DFT results

Substitutional iron on the tantalum site (Fe_Ta) in Hf2TaS4Se2 (P3m1) (1/4 substitution) was studied in HSEsol, where its near-Fermi-level density of states (DOS, window half-width ≈ 0.4 eV) equals 0.146 states/eV per atom. Within GFN1-xTB (tight binding), P substituting for Ge (site 3 of 7) in Ge7C (Pm) (1 in 28) is found to have a near-Fermi-level density of states (DOS, window half-width ≈ 0.4 eV) of 0.171 states/eV per atom. Within r²SCAN-L, substitutional lead on the gallium site (Pb_Ga) in In3GaNAs3 (P1) (1/4 substitution) is found to have a near-Fermi-level density of states (DOS, window half-width ≈ 0.4 eV) of 0.118 states/eV per atom. Within GGA-PBEsol, WN (Pm-3m) is found to have a near-Fermi-level density of states (DOS, window half-width ≈ 0.4 eV) of 0.279 states/eV per atom. Within r²SCAN, ordered AlAs0.5P0.5 (P4/mmm) (remark: doubtful) is found to have a near-Fermi-level density of states (DOS, window half-width ≈ 0.4 eV) of 0.335 states/eV per atom. Cu substituting for Pt (next to 4 Mg and 8 Pt) in MgPt6Ga (P4/mmm) (1 in 24) was studied in HSE, where its near-Fermi-level density of states (DOS, window half-width ≈ 0.4 eV) equals 0.508 states/eV per atom. Substitutional tantalum on the niobium site (Ta_Nb) (site 1 of 3) in Nb5WC2N4 (Imm2) (1/10 substitution) was studied in TM, where its near-Fermi-level density of states (DOS, window half-width ≈ 0.4 eV) equals 0.326 states/eV per atom. A neutral native magnesium interstitial (Mg_i) in Mg14InBi (P4/mmm) (32-site supercell) was studied in AM05, where its near-Fermi-level density of states (DOS, window half-width ≈ 0.4 eV) equals 0.413 states/eV per atom.